DFT results

ion-pair production in the gas phase (e + RuF(CO)₂ → CO⁺ + RuF(CO)⁻ + e) by r2SCAN-D4//ωB97X-D3(BJ) (remark: not checked against measurements) => 0 K thermochemical limit for the reaction 14.14 eV
the gas-phase dissociative ionization e⁻ + Ta(NtBu)(NMe2)3 → Ta(NtBu)(NMe2)2⁺ + NMe2 + 2 e⁻ by r2SCAN-D4//ωB97X-D3(BJ) (remark: not checked against measurements) => 0 K thermochemical limit for the reaction 9.58 eV